Calculations on ZB Al$_{0.75}$Sc$_{0.25}$N containing 4.17% zinc and 4.17% hafnium (cation basis) (zero stress, one Al$_{32}$Sc$_{12}$Hf$_2$Zn$_2$N$_{48}$ special quasirandom structure (SQS)) with r2SCAN+rVV10 (remark: not checked against measurements) yield a lattice parameter a of 4.521 Å.
With LDA, we obtain for layered hexagonal (held flat) Al0.75Sc0.25N with O on 6.25% of the anion sites and compensating vacancies on 2.08% of the cation sites (clamped to the wurtzite phase's (0001) plane at +1% biaxial strain, one quasi-random Al35Sc12N45O3 cell) (remark: not checked against measurements) a lattice parameter a of 3.235 Å and a lattice constant c of 4.351 Å.
With LDA, we obtain for an anatase cell of 16 TiO$_2$ units with 1 Zn and 2 Ta occupying Ti positions (lowest-energy configuration in the search, zero-stress geometry, symmetry P$\bar{4}$m2, a ≤ b along the parent anatase axes) (remark: not checked against measurements) a lattice parameter a of 3.753 Å, a unit cell parameter b of 3.753 Å, a lattice parameter c of 9.631 Å and a V/Z of 33.92 Å3.
With LDA, we obtain for GaN:As (wurtzite, 4.17% of anion sites substituted) (Ga$_{48}$N$_{46}$As$_2$ periodic cell, no epitaxial constraint, relaxed lattice) (remark: not checked against measurements) a lattice parameter a of 3.185 Å and a lattice constant c of 5.191 Å.
Calculations on lithium and zirconium co-doped GaN, hexagonal BN-like polymorph with planarity enforced, 8.33% and 16.7% of cation sites respectively (zero stress, one Ga$_{36}$Zr$_8$Li$_4$N$_{48}$ special quasirandom structure (SQS)) with PBEsol (remark: not checked against measurements) yield a lattice parameter a of 3.407 Å and a lattice constant c of 4.619 Å.
Calculations on sphalerite-type Zn$_{0.67}$Mg$_{0.33}$O with Be occupying 4.17% of the cation sublattice (zero stress, one Zn$_{30}$Mg$_{16}$Be$_2$O$_{48}$ special quasirandom structure (SQS)) with PBEsol (remark: not checked against measurements) yield a lattice parameter a of 4.520 Å.
Calculations on the Ba$_4$Ti$_3$O$_{10}$ member of the Ruddlesden-Popper homologous series (strained film, (001) orientation, 0% biaxial strain, space group Fmm2, axes per the ideal Ruddlesden–Popper cell, a ≤ b) with PBEsol (remark: not checked against measurements) yield a lattice parameter a of 3.999 Å, a unit cell parameter b of 3.999 Å, a lattice parameter c of 29.002 Å, a V/Z of 231.85 Å3 and an average bond angle at anions shared by neighboring octahedra of 174.5 degrees.
Calculations on layered hexagonal (held flat) AlN with Ca on 8.33% of the cation sites and Zr on 8.33% of the cation sites (clamped to the wurtzite phase's (0001) plane at -2% biaxial strain, one quasi-random Al40Ca4Zr4N48 cell) with LDA (remark: not checked against measurements) yield a lattice parameter a of 3.125 Å and a lattice constant c of 4.620 Å.
Calculations on zincblende Al$_{0.67}$Sc$_{0.33}$N with 8.33% of the anion sites occupied by As (zero stress, one Al$_{32}$Sc$_{16}$N$_{44}$As$_4$ special quasirandom structure (SQS)) with LDA (remark: not checked against measurements) yield a lattice parameter a of 4.584 Å.
With PBEsol, we obtain for perovskite KTaO3 with 6 Nb for Ta in 8 formula units (one quasi-random cell, stress-free, space group Cm, pseudocubic axes a ≤ b ≤ c) (remark: not checked against measurements; one mode may be slightly unstable) a lattice parameter a of 3.996 Å, a unit cell parameter b of 3.996 Å, a lattice parameter c of 4.005 Å, a V/Z of 63.95 Å3, an average bond angle at anions shared by neighboring octahedra of 173.2 degrees and a max. cell-angle deviation from 90° of 0.1 degrees.
With PBEsol, we obtain for zinc and hafnium co-doped GaN, hexagonal BN-like polymorph with planarity enforced, 16.7% and 16.7% of cation sites respectively (ε$_{xx}$ = ε$_{yy}$ = -2% referred to the wurtzite phase's (0001) plane, one SQS realization, Ga$_{32}$Zn$_8$Hf$_8$N$_{48}$) (remark: not checked against measurements) a lattice parameter a of 3.195 Å and a lattice constant c of 5.285 Å.
With LDA, we obtain for polar orthorhombic ZrO$_2$ (space group 29) with cation-site Nd at 6.25% and compensating O vacancies on 1.56% of the O sublattice ((001) layer biaxially strained by -2%, one Zr$_{30}$Nd$_2$O$_{63}$ quasirandom cell, no configurational averaging) (remark: not checked against measurements) a lattice parameter a of 5.129 Å, a b-axis lattice parameter of 4.938 Å and a lattice constant c of 5.145 Å.
Calculations on rocksalt-structured Al$_{0.75}$Sc$_{0.25}$N with 8.33% of its cation sites taken by Mg and 8.33% by Zr (zero stress, one Al$_{28}$Sc$_{12}$Zr$_4$Mg$_4$N$_{48}$ special quasirandom structure (SQS)) with r2SCAN+rVV10 (remark: not checked against measurements) yield a lattice parameter a of 4.251 Å.
Calculations on strontium and zirconium co-doped AlN, hexagonal BN-like polymorph with planarity enforced, 12.5% and 12.5% of cation sites respectively (zero stress, one Al$_{36}$Sr$_6$Zr$_6$N$_{48}$ special quasirandom structure (SQS)) with PBEsol (remark: not checked against measurements) yield a lattice parameter a of 3.524 Å and a lattice constant c of 4.294 Å.
With PBEsol, we obtain for zinc blende GaN with Sr on 25% of the cation sites and Ge on 25% of the cation sites (stress-free, one quasi-random Ga24Sr12Ge12N48 cell) (remark: not checked against measurements) a lattice parameter a of 4.744 Å.
Calculations on zinc blende AlN with Ga on 8.33% of the cation sites and Lu on 8.33% of the cation sites (stress-free, one quasi-random Al40Ga4Lu4N48 cell) with r²SCAN (remark: not checked against measurements) yield a lattice parameter a of 4.442 Å.
Calculations on rocksalt-structured AlN with 12.5% of its cation sites taken by Zn and 4.17% by W (zero stress, one Al$_{40}$Zn$_6$W$_2$N$_{48}$ special quasirandom structure (SQS)) with r2SCAN+rVV10 (remark: not checked against measurements) yield a lattice parameter a of 4.093 Å.
With LDA, we obtain for layered hexagonal (held flat) AlN with Y on 33.3% of the cation sites (clamped to the wurtzite phase's (0001) plane at -3% biaxial strain, one quasi-random Al32Y16N48 cell) (remark: not checked against measurements) a lattice parameter a of 3.225 Å and a lattice constant c of 5.547 Å.
With PBEsol, we obtain for rs-AlN doped with 8.33 cation% Ti and 8.33 anion% C (zero stress, one Al$_{44}$Ti$_4$C$_4$N$_{44}$ special quasirandom structure (SQS)) (remark: not checked against measurements) a lattice parameter a of 4.080 Å.
With r²SCAN, we obtain for magnesium and hafnium co-doped AlN, hexagonal BN-like polymorph with planarity enforced, 8.33% and 8.33% of cation sites respectively (ε$_{xx}$ = ε$_{yy}$ = -3% referred to the wurtzite phase's (0001) plane, one SQS realization, Al$_{40}$Mg$_4$Hf$_4$N$_{48}$) (remark: not checked against measurements) a lattice parameter a of 3.080 Å and a lattice constant c of 4.719 Å.
Calculations on La/Li-substituted SrHfO$_3$ in the perovskite structure (1 Sr-site La and 1 Sr-site Li per 8 f.u.) (lowest-energy ordering sampled, stress-free Pm structure, pseudocubic axes labeled so that a ≤ b ≤ c) with LDA (remark: not checked against measurements) yield a lattice parameter a of 4.019 Å, a unit cell parameter b of 4.024 Å, a lattice parameter c of 4.027 Å, a V/Z of 65.11 Å3, an average bond angle at anions shared by neighboring octahedra of 153.4 degrees and a max. cell-angle deviation from 90° of 0.8 degrees.
Calculations on rocksalt-structured Al$_{0.75}$Sc$_{0.25}$N with 4.17% of its cation sites taken by Ca and 4.17% by Si (zero stress, one Al$_{32}$Sc$_{12}$Si$_2$Ca$_2$N$_{48}$ special quasirandom structure (SQS)) with PBEsol (remark: not checked against measurements) yield a lattice parameter a of 4.199 Å.
Calculations on rutile TiO2 with 1 Mg for Ti and 2 Sb for Ti in 16 formula units (lowest arrangement found, stress-free, space group Cm, the ideal rutile cell's axes a ≤ b) with r2SCAN+rVV10 (remark: not checked against measurements; the rutile cell can't hold a distortion that may lower it; its symmetry isn't settled) yield a lattice parameter a of 4.604 Å, a unit cell parameter b of 4.604 Å, a lattice parameter c of 2.977 Å, a V/Z of 31.55 Å3 and a max. cell-angle deviation from 90° of 0.1 degrees.
With r2SCAN+rVV10, we obtain for rock salt Al0.67Sc0.33N with Ca on 8.33% of the cation sites and Ti on 8.33% of the cation sites (stress-free, one quasi-random Al24Sc16Ti4Ca4N48 cell) (remark: not checked against measurements) a lattice parameter a of 4.307 Å.